First-principles data

Crystal & Space group & Functional & Bulk modulus K [GPa] \\
\hline
tetragonal BeCuAgGeSe$_4$ & I$\bar{4}$ & PET-OMat-S (machine-learned potential) & 58 \\
tetragonal InAlSn$_2$ & P4/mmm & BEEF-vdW & 34 \\
ScAgZrS4 & Imma & PBEsol & 80 \\
rhombohedral MnHfBr$_6$ & R$\bar{3}$ & PBEsol & 23 \\
cubic Sr$_3$InO & Pm$\bar{3}$m & SevenNet-l3i5 (machine-learned potential) & 38 \\
trigonal TaV$_4$CN$_4$ & P3m1 & PBEsol & 342 \\
triclinic Hg$_6$S$_2$TeSe$_3$ & P1 & Stillinger-Weber (force field) & 55 \\
CsRbCa2Sb2 & P4mm & MACE-MPA-0 (machine-learned potential) & 19 \\